Formula & Symmetry & System & Method & Formation energy E$_f$ [eV] \\
\hline
ordered MoS$_{0.25}$Se$_{1.75}$ & P3m1 & neutral Se-on-Mo antisite (site 4 of 4), 36-atom cell, chemical potentials of the pure elements & r²SCAN+D3(BJ) & 5.5 \\